Calculated properties

Within ωB97M-V//PBE0-D3(BJ), the gas-phase reaction [Ti(NCO)4]2 → 2 Ti(NCO)4 (remark: not checked against measurements) is found to have a heat of dissociation at 298 K of 48.5 kJ mol⁻¹, a Gibbs free energy change of the reaction at 298 K and 1 bar of -5 kJ mol⁻¹, a Gibbs free energy change of the reaction at 500 K and 1 bar of -42 kJ mol⁻¹ and a Gibbs free energy change of the reaction at 700 K and 1 bar of -79 kJ mol⁻¹.
A Hf atom (bonded to 4 O at 1.95 to 2.21 Å and 2 W at 2.87 to 3.38 Å; 2.7 Å into the amorphous HfO2 from the electrode's outer plane) in a stack of amorphous HfO2 layer contacted on both sides by W(110) was studied in PBEsol ΔSCF on r²SCAN geometries (remark: atoms' shifts narrowly missed their lab check; one small model of the interface; the stack has a lower, rebuilt form; a final state screened by an electron from the metal, up to 1 eV under the poorly screened one; the oxide's binding energies are probably too high), where its Hf 4f binding energy relative to gas-phase HfF4 (solid referenced to the Fermi level, gas to the vacuum level) equals -9.49 eV.
The reaction Ru(dmbd)(CO)3 → Ru(dmbd)(CO)2* + CO (Ru(dmbd)(CO)3 = tricarbonyl(2,3-dimethylbutadiene)ruthenium) on amorphous Si3N4 with 4.3 NH2 and 4.3 NH per nm² (1.16 nm² cell) was studied in HSE06-D3(BJ)//r²SCAN+rVV10 (remark: not checked against measurements; its edge-sharing tetrahedra may be unusually reactive; one patch of a glass that a learned potential made; the slab has a lower form), where its final-state energy with products adsorbed, relative to reactants at infinite separation equals -0.15 eV, its ΔEr for non-interacting reactants going to non-interacting products equals 0.03 eV and its ΔE_des (gaseous product) equals 0.18 eV.
yttrium-doped wurtzite Zn0.67Mg0.33O (8.33% of the cation sites) with 4.17% compensating cation vacancies (stress-free, one quasi-random Zn26Mg16Y4O48 cell) was studied in PBEsol (remark: not checked against measurements), where its kt² equals 12.9 %.
Within r²SCAN+rVV10, monoclinic (P21/c) ZrO2 with Mg on 3.12% of the cation sites and Nb on 6.25% of the cation sites (stress-free, one quasi-random Zr29Nb2MgO64 cell) is found to have a mean Nb charge state from Bader partitioning, positive for electron loss of 2.88 e, a mean Zr charge state from Bader partitioning, positive for electron loss of 2.68 e, a mean Mg charge state from Bader partitioning, positive for electron loss of 1.78 e and a mean O charge state from Bader partitioning, positive for electron loss of -1.33 e.
atomic Si on the Rh(100) surface (1.7 Si atoms/nm², most stable site) was studied in RPBE on rescaled rev-vdW-DF2 geometries (remark: the same calculation in rev-vdW-DF2 missed its lab check on pure metals), where its adsorption energy (Si taken from solid Si, negative if exothermic) equals -1.88 eV.
Within optB88-vdW//rev-vdW-DF2, PH2(a) → PH(a) + H(a) on NiAl(110)-Al/Ni (remark: the same calculation in rev-vdW-DF2 missed its lab check) is found to have an intrinsic activation energy of the surface step, from the adsorbed reactant of 0.30 eV.
Within LAK on r²SCAN geometries, an O atom (bonded to 3 In; 3.86 Å from the defect) at interstitial H (charge +1; as a hydroxyl; nearest metals In at 2.7 Å, In at 2.7 Å, In at 2.8 Å, In at 3.1 Å and In at 3.3 Å) in amorphous In2O3 (remark: such values missed their lab check; a learned potential made the glass; includes a lasting rearrangement of the glass) is found to have a NQCC C_Q for ¹⁷O of 4.03 MHz.
Within ωB97M-V without VV10//ωB97X-D3(BJ), gaseous Ti(NMe2) (name: (dimethylamido)titanium) (remark: not checked against measurements; a ground state's spin is unsure) is found to have a mean electronic polarisability at zero frequency of 19.9 Å³.
HBr* → Br* + H* on Mo(111) was studied in RPBE//rev-vdW-DF2 (remark: the saddle is mainly another motion than the bond's breaking), where its intrinsic activation energy of the surface step, from the adsorbed reactant equals 0.02 eV and its apparent activation barrier, referenced to the gas-phase reactant equals -0.04 eV.
Within HSEsol, As on Si's site next to a vacancy of Si in diamond cubic Si in Fd-3m (in its lowest form at each charge) (remark: the spin is unsure) is found to have an acceptor ionization energy (0/-) of 0.70 eV, a dε(0/-1)/dP, referenced to the VBM of -43 meV/GPa and a d(EC − ET)/dp, 0/-1 level of 26 meV/GPa.
Within transition-state theory on rev-vdW-DF2//r²SCAN+rVV10, MoOF4 adsorbed on a-HfO2 (6.7 OH/nm²) (1.19 nm² cell, gas at 10 Pa) (remark: not checked against measurements; includes a rearrangement of the surface; one patch of a glass that a learned potential made; the adsorbed molecule has a nearly broken bond) is found to have a log10 of the equilibrium fractional coverage of the molecular (non-dissociated) precursor state at 250 °C, ignoring its reactions of 0.0.